MACE-MPA-0 (machine-learned potential) run on NiCoLa2O5 (P-1, #2) finished: excess enthalpy over a mechanical mixture of C2/c La2Ni2O5 and C2/c La2Co2O5 = -4.429 meV per atom
r²SCAN run on NiCo3La4O10 (P-1, #2) (remark: doubtful: the cells may be in different spin or electronic states, so their differences needn't come from the stated change) finished: excess enthalpy over a mechanical mixture of C2/c La2Ni2O5 and C2/c La2Co2O5 = 1.777 meV per atom